Ga2SeS, sheet, two layers, parallel, S over Ga by PBE+D3(BJ) (remark: doubtful) => electron affinity 3.7 eV
HfTiGe2Si2 in P2, 2 + 2 superlattice by PET-OMat-S (machine-learned potential) => shear modulus (Hill average) 86.81 GPa, Young's modulus (Hill average) 210.3 GPa
ZrSeTe, free-standing 2D crystal, bilayer, parallel stacking, Te above a hollow site by GGA-PBE (remark: doubtful) => electron affinity 5.1 eV
AgAlTe2 (silver aluminum ditelluride) in P3m1 by PET-MAD-S 1.6 (machine-learned potential) => energy of formation -0.3 eV per atom